formula & space group & system & functional & remark & Fermi level above E$_{V}$ at which the stable charge state changes between +2 and +1, for a hydrostatic volume change of -1.5% [eV] & Fermi level above E$_{V}$ at which the stable charge state changes between +2 and +1, for a hydrostatic volume change of +1.5% [eV] & thermodynamic transition level ε(+2/+1) relative to the valence band maximum under -2% biaxial strain in the (001) plane [eV] & thermodynamic transition level ε(+2/+1) relative to the valence band maximum under +2% biaxial strain in the (001) plane [eV] & Fermi level above E$_{V}$ at which the stable charge state changes between +2 and +1, at -1% strain under uniaxial stress along [100] [eV] & Fermi level above E$_{V}$ at which the stable charge state changes between +2 and +1, at +1% strain under uniaxial stress along [100] [eV] \\
\hline
InGaZnO$_{4}$ & P2/m, monoclinic & Cr atom occupying a Ga lattice site ($\mathrm{Cr_{Ga}}$), with its cations ordered, in its lowest form at each charge & HSE & the supercell may bias an open shell's anisotropy; not checked against measurements & 0.381 & 0.506 & 0.506 & 0.395 & 0.433 & 0.454 \\